DFT results

Formula & Space group & System & measured & Theory & Remark & Result \\
\hline
W2VCrN4 & Pmm2 & +1% uniaxial strain along [100] & - & optB88-vdW & - & DOS within ~0.4 eV of EF 0.548 states/eV per atom \\
Co3NiSi8 & Cmmm & -1% uniaxial strain along [010] & - & GFN1-xTB (tight binding) & - & strain energy per atom 0.272 meV/atom; axial stress under uniaxial loading (tensile positive) -0.705 GPa \\
HfSiO4 (hafnium(IV) silicate) & Cmmm & - & - & PW91 & - & average electron effective mass 0.52 m_e \\
CaIn2AsP & P6_3mc & - & - & PW91 & doubtful: the gap is so narrow that the bands may be crossed or inverted & computed band gap Eg 0.11 eV \\
Br2Cl3F3 & Cm & - & - & LDA & doubtful & average electron effective mass 1.53 m_e \\
LiLaRu2O6 & P4/mmm & - & - & LDA & doubtful & total magnetic moment per atom 0.00 μB/atom \\
Sn2Ge7C3 & P3m1 & - & - & PBE & - & volume per atom 19.7 Å3/atom \\
Se (elemental selenium) & P3_121 & +2% biaxial strain in the (0001) plane & - & PBE+D3(BJ) & - & εzz (z normal to the (0001) plane) -1.038 % \\
SnSiO4 & Cmmm & +1.6% uniaxial strain along [100], other dimensions held & - & rigid-ion Morse (force field) & - & strain energy per atom 3.667 meV/atom; axial stress under uniaxial loading (tensile positive) 7.135 GPa \\
LuGa2AlS6 & R3 & - & - & PBEsol & - & reciprocal of the direction-averaged inverse hole effective mass 0.894 m_e \\
PbAl2TiO6 & I-42m & at 15 GPa & - & PBE & - & reciprocal of the direction-averaged inverse hole effective mass 0.759 m_e \\
Mn2NCl & P3m1 & +1.2% biaxial strain in the (0001) plane & - & PBE & - & cell length a 3.211 angstrom; lattice constant c 6.083 angstrom; density 4.870 g cm⁻³; average distance from each atom to its closest neighbor 2.006 angstrom; d_min(Cl–first shell) 2.443 angstrom; maximum first-shell Cl–neighbour separation r_max 2.495 angstrom \\
LiNiOS & R3m & at 8 GPa & - & PBEsol & - & cell length a 2.984 angstrom; lattice constant c 15.78 angstrom; density 4.654 g cm⁻³; average distance from each atom to its closest neighbor 2.020 angstrom \\
FeB-type hafnium monosilicide & - & - & formation enthalpy -142.26 kJ/mol & PBEsol & doubtful: it includes the strain energy of another functional's geometry & E_f -0.89 eV/atom \\
KSbO2 & R-3m & - & - & r2SCAN & - & volume per atom 16.6 Å3/atom \\
MgZn3O4 & Pmm2 & -1.6% uniaxial strain along [100] & - & r2SCAN & - & strain energy per atom 1.242 meV/atom; axial stress under uniaxial loading (tensile positive) -2.009 GPa \\